First-principles data

| Compound | Symmetry | Theory | Crystal density [g/cm3] | Decomposition energy ΔEd (compound minus competing phases) [meV per atom] | E_coh [eV atom⁻¹] |
|---|---|---|---|---|---|
| BaLuCuS3 | #63 | r²SCAN | 5.79 | -60 | 5.13 |
| Zr2TiSiO8 | #3 | r²SCAN | 5.02 | 193 | 6.91 |